Calculated properties

- monoclinic Mg₂Sc₂MnS₆ (C2/m): DFT-PBEsol (remark: doubtful: the gap is so narrow that the bands may be inverted) harmonic mean of the directional hole effective masses 1.375 m0